Calculated properties

| compound | symmetry | system | functional | remark | result |
|---|---|---|---|---|---|
| Ge(111), with one H on each top Ge atom | - | etch step (*Ge)GeH2F + H2O(g) → *GeH + GeH2F(OH)(g) (H2O breaking the last Ge-Ge back bond), 1.25 nm² cell | r2SCAN+rVV10 | - | bond length d_Ge–H in the product for the bond formed in the reaction 1.54 Å |
| amorphous indium gallium zinc oxide with an atomic ratio of In:Ga:Zn = 2:1:1 | - | Ga atom (bonded to 4 O; 3.22 Å from the defect) at an O vacancy with one H 2.1 Å away (charge -1; as H on metal; the missing O was bonded to 2 In and 1 Ga; the metals nearest to the vacant site are Ga at 1.5 Å, In at 1.7 Å, In at 2.3 Å, Ga at 3.8 Å and In at 3.9 Å) | DFT (r2SCAN) | such values missed their lab check; a learned potential made the glass; metals trap two of the electrons, and in HSE06 such forms are almost never as stable as charge +1 | C_Q(⁷¹Ga) 17.1 MHz; ηQ 0.87 |
| short-circuited ZrN(111)/wz-ZnO(0001)/ZrN(111) heterostructure with each electrode terminated by its Zr plane | - | 8 cation planes thick, rock-salt ZrN strained to fit the film, single domain, at the interface that the polarization points away from | r2SCAN+rVV10 | not checked against measurements; an interface reacted | d(outermost film cations–first electrode plane) 3.88 Å; corrugation of the electrode plane nearest the film 0.00 Å; Bader charge per unit area of the electrode half nearer the interface 14.68 e/nm²; ⟨q_Bader⟩ of the film's outermost O atoms -1.35 e; z(outermost O) − z(outermost cations) in the film (z pointing outward) 2.90 Å |
| monoclinic hafnium(IV) oxide | No. 14 | vacancy–Ca complex (Va_O–Ca_Hf), 3-coordinate O site, mean O–Hf bond length 2.08 Å, spin-only moments 0 μB (charge 0) and 1 μB (charge -1), charge -1 in a higher-lying local minimum | HISS + one-dimensional multiphonon theory with HSE06 coupling | from an extrapolated curve; such values missed their lab check badly, and real capture can be far faster | electron-capture cross section of the 0 charge state at 300 K, direct multiphonon process 9.4e-15 cm² |
| an extra Sn atom in amorphous Ru50Zr50 | - | relaxed from the largest voids, mean over sites | PBEsol on r2SCAN geometries | not checked against measurements; a learned potential made the glass; other atoms move most in some hops | solution energy at the saddle point of the lowest-barrier hop, relative to bulk Sn 0.96 eV |
| bare NiSi(010), in the setting Pnma, whose b is the shortest axis | - | F atom (bonded to Si; one of 2 alike) of intact adsorbed SiF2, coverage 0.89 per nm² | RPBE ΔSCF on r2SCAN+rVV10 geometries | not checked against measurements; the thin slab distorts; the surface is metastable, as it has a lower form; at best metastable, as a reacted form is lower | F 1s binding energy shift relative to F bonded to Si in gas-phase SiF2 (work function of the adsorbate-free surface added) -2.95 eV |
| A-lanthanum sesquioxide | - | vacancy–Zr complex (Va_La–Zr_La), lowest-energy structure taken separately for each charge | DD-r2SCAN | not checked against measurements | relaxation volume (charge state -3, electron reservoir at the VBM) 3.9 Å³; defect relaxation volume in charge state -3 at EF = E_CBM 2.5 Å³ |
| atomic H adsorbed on Al/Cu-terminated θ-CuAl2(101) | - | - | optB88-vdW//rev-vdW-DF2 | the same calculation in rev-vdW-DF2 missed its lab check | formation energy w.r.t. H2 gas -0.23 eV |